Computed values

LDA+U run on NpOI (P4/nmm), sheet, 3 layers finished: ionization potential = 4.75 eV
r2SCAN run on In4GeS3 (Pmmn), (100) surface, 5.5 Å film finished: ionization potential = 4.87 eV
PBEsol run on KAuCdS2(010) surface (P2/c), d_slab = 21.4 Å finished: ionization potential = 4.91 eV
PBEsol run on tin sesquiselenide(001) surface (Pnma), d_slab = 7.1 Å finished: ionization potential = 5.37 eV
PBEsol run on Sr4PbS5(110) surface (I4/m), d_slab = 6.7 Å finished: ionization potential = 4.08 eV
r2SCAN run on K2SCl6(110) surface (C2/m), d_slab = 11.1 Å finished: ionization potential = 6.59 eV
r2SCAN run on InMnI3(110) surface (C2/m), d_slab = 8.5 Å (remark: not the ground state) finished: ionization potential = 5.98 eV
PBEsol run on lutetium niobate(001) surface (C2/m), d_slab = 20.2 Å finished: ionization potential = 7.39 eV
HSE12s run on hafnium germanate(100) surface (I41/amd), d_slab = 10.0 Å finished: ionization potential = 8.68 eV
LDA run on BaZn2Sb2(010) surface (Pnma), d_slab = 6.7 Å finished: ionization potential = 3.92 eV
HSE06 run on AuRhO2(10-10) surface (P63/mmc), d_slab = 13.3 Å finished: ionization potential = 5.25 eV
r2SCAN+rVV10 run on AcSCl(110) surface (F-43m), d_slab = 7.4 Å finished: ionization potential = 4.92 eV
LAK run on zinc-blende beryllium polonide(110) surface, d_slab = 6.2 Å finished: ionization potential = 4.98 eV
r2SCAN run on AuBiAs(001) surface (P213), d_slab = 6.6 Å finished: ionization potential = 4.70 eV
PBEsol run on WMoSe2Te2, neutral W-on-Mo antisite in a sheet, 36-atom cell finished: ionization potential = 4.94 eV
PBEsol run on CaPuO4(11-20) surface (R-3m), d_slab = 3.8 Å finished: ionization potential = 4.15 eV
SG4 run on Li2SrSe2 (P-3m1), (11-20) surface, 12.9 Å film finished: ionization potential = 4.69 eV
HLE16 run on barium orthosilicate(010) surface (P21/m), d_slab = 11.4 Å finished: ionization potential = 6.49 eV
r2SCAN+SOC run on potassium hexafluoroiridate(V) (R-3m), (11-20) face, d_slab = 3.8 Å finished: ionization potential = 7.16 eV
N12-SX run on Na2CdSTe(11-20) surface (P3m1), d_slab = 9.1 Å finished: ionization potential = 4.97 eV
HISS run on CaSn2Se3(010) surface (C2/m), d_slab = 19.0 Å finished: ionization potential = 5.19 eV
HSE06 run on YAgSe2(001) surface (P-421m), d_slab = 8.6 Å finished: ionization potential = 6.10 eV
HSE06 run on CsPdBr3(010) surface (C2/m), d_slab = 21.4 Å finished: ionization potential = 7.11 eV
r2SCAN+rVV10 run on HfPt2S3Se3 (Cm), two-dimensional crystal, layer count 2 (remark: doubtful) finished: ionization potential = 5.75 eV